Computed values

1. La5Ni2In4 (Pbam): r2SCAN Fermi-level DOS projected onto La 5d orbitals (per eV per La atom) 0.87, Fermi-level DOS projected onto La 4f orbitals (per eV per La atom) 0.097, Fermi-level DOS projected onto Ni 3d orbitals (per eV per Ni atom) 0.25, Fermi-level DOS projected onto In 5s orbitals (per eV per In atom) 0.028, Fermi-level DOS projected onto In 5p orbitals (per eV per In atom) 0.42
2. Ni3CuN (Pm-3m): r2SCAN Fermi-level DOS projected onto Ni 3d orbitals (per eV per Ni atom) 0.83, Fermi-level DOS projected onto Cu 3d orbitals (per eV per Cu atom) 0.075, Fermi-level DOS projected onto N 2p orbitals (per eV per N atom) 0.42
3. Y₈GeSi₃Te₄ (R3̄m): r2SCAN+rVV10 Fermi-level DOS projected onto Y 4d orbitals (per eV per Y atom) 0.14, Fermi-level DOS projected onto Ge 4s orbitals (per eV per Ge atom) 0.00, Fermi-level DOS projected onto Ge 4p orbitals (per eV per Ge atom) 0.13, Fermi-level DOS projected onto Si 3p orbitals (per eV per Si atom) 0.12, Fermi-level DOS projected onto Te 5s orbitals (per eV per Te atom) 0.00, Fermi-level DOS projected onto Te 5p orbitals (per eV per Te atom) 0.055
4. Ba₃LaFe₂O₉ (P3̄m1): r2SCAN+U Fermi-level DOS projected onto Ba 5d orbitals (per eV per Ba atom) 0.004, Fermi-level DOS projected onto La 5d orbitals (per eV per La atom) 0.046, Fermi-level DOS projected onto La 4f orbitals (per eV per La atom) 0.044, Fermi-level DOS projected onto Fe 3d orbitals (per eV per Fe atom) 0.22, Fermi-level DOS projected onto O 2p orbitals (per eV per O atom) 0.20
5. Ca₂YPt₇P₃ (I4̄m2): r2SCAN Fermi-level DOS projected onto Ca 3d orbitals (per eV per Ca atom) 0.16, Fermi-level DOS projected onto Y 4d orbitals (per eV per Y atom) 0.15, Fermi-level DOS projected onto Pt 5d orbitals (per eV per Pt atom) 0.29, Fermi-level DOS projected onto P 3p orbitals (per eV per P atom) 0.30
6. HfCrIn₅ (P4/mmm): r2SCAN Fermi-level DOS projected onto Hf 5d orbitals (per eV per Hf atom) 0.62, Fermi-level DOS projected onto Cr 3d orbitals (per eV per Cr atom) 0.45, Fermi-level DOS projected onto In 5s orbitals (per eV per In atom) 0.059, Fermi-level DOS projected onto In 5p orbitals (per eV per In atom) 0.20
7. CaCrAl₁₁ (C2/m): r2SCAN Fermi-level DOS projected onto Ca 3d orbitals (per eV per Ca atom) 0.26, Fermi-level DOS projected onto Cr 3d orbitals (per eV per Cr atom) 0.90, Fermi-level DOS projected onto Al 3p orbitals (per eV per Al atom) 0.21
8. ScZr₂Sn₂ (P4/mbm): r2SCAN Fermi-level DOS projected onto Sc 3d orbitals (per eV per Sc atom) 0.78, Fermi-level DOS projected onto Zr 4d orbitals (per eV per Zr atom) 0.78, Fermi-level DOS projected onto Sn 5s orbitals (per eV per Sn atom) 0.006, Fermi-level DOS projected onto Sn 5p orbitals (per eV per Sn atom) 0.14
9. LaIr₂GaSi (P4/nmm): r2SCAN Fermi-level DOS projected onto La 5d orbitals (per eV per La atom) 0.82, Fermi-level DOS projected onto La 4f orbitals (per eV per La atom) 0.11, Fermi-level DOS projected onto Ir 5d orbitals (per eV per Ir atom) 0.44, Fermi-level DOS projected onto Ga 4s orbitals (per eV per Ga atom) 0.070, Fermi-level DOS projected onto Ga 4p orbitals (per eV per Ga atom) 0.69, Fermi-level DOS projected onto Si 3p orbitals (per eV per Si atom) 0.26
10. Y6Si2C (P21/c): r2SCAN Fermi-level DOS projected onto Y 4d orbitals (per eV per Y atom) 0.76, Fermi-level DOS projected onto Si 3p orbitals (per eV per Si atom) 0.12, Fermi-level DOS projected onto C 2p orbitals (per eV per C atom) 0.090
11. MgCu₂Zn (P4/mmm): r2SCAN Fermi-level DOS projected onto Cu 3d orbitals (per eV per Cu atom) 0.060, Fermi-level DOS projected onto Zn 3d orbitals (per eV per Zn atom) 0.006
12. LaPt₂Zn₃ (C2/m): r2SCAN Fermi-level DOS projected onto La 5d orbitals (per eV per La atom) 0.63, Fermi-level DOS projected onto La 4f orbitals (per eV per La atom) 0.093, Fermi-level DOS projected onto Pt 5d orbitals (per eV per Pt atom) 0.19, Fermi-level DOS projected onto Zn 3d orbitals (per eV per Zn atom) 0.007
13. Hf₂PtAu₃ (P4mm): r2SCAN Fermi-level DOS projected onto Hf 5d orbitals (per eV per Hf atom) 0.42, Fermi-level DOS projected onto Pt 5d orbitals (per eV per Pt atom) 0.079, Fermi-level DOS projected onto Au 5d orbitals (per eV per Au atom) 0.032
14. TiPd₆Al (P4/mmm): r2SCAN Fermi-level DOS projected onto Ti 3d orbitals (per eV per Ti atom) 0.36, Fermi-level DOS projected onto Pd 4d orbitals (per eV per Pd atom) 0.38, Fermi-level DOS projected onto Al 3p orbitals (per eV per Al atom) 0.098
15. NbRh3 (Pm-3m): r2SCAN Fermi-level DOS projected onto Nb 4d orbitals (per eV per Nb atom) 0.25, Fermi-level DOS projected onto Rh 4d orbitals (per eV per Rh atom) 0.52
16. Ba₆RhAu₂S (R3): r2SCAN Fermi-level DOS projected onto Ba 5d orbitals (per eV per Ba atom) 0.79, Fermi-level DOS projected onto Rh 4d orbitals (per eV per Rh atom) 0.15, Fermi-level DOS projected onto Au 5d orbitals (per eV per Au atom) 0.022, Fermi-level DOS projected onto S 3p orbitals (per eV per S atom) 0.11